When the (0001) surface of FeAl2F9 (space group P-3m1) (ending in half a plane of F over Al) is calculated with r²SCAN+U, the filled surface-state level above Ev is 1.19 eV, the lowest empty surface level below the bottom of the conduction band is 0.22 eV and the directionally averaged tensile surface stress is -1.0 N/m.